Simulation summary

Q: What does SevenNet-0 (machine-learned potential) give for Nb6NiGa (Pm-3)?
A: The average volume per atom is 17 A^3/atom.